[r2SCAN meta-GGA] Mg2Cu2Au3 (Cmmm): ε″ (interband, 3 eV) = 5.6, ε″ (interband, 5 eV) = 4.3
[r2SCAN meta-GGA] PtNi2Si (No. 123): formation energy from the elements = -0.45 eV per atom